Simulation summary

Task: estimate the WC result for orthorhombic CSi$_2$Ge (Pmn2$_1$).
Answer: density of states within about 0.4 eV of the Fermi level 0.111 states/eV per atom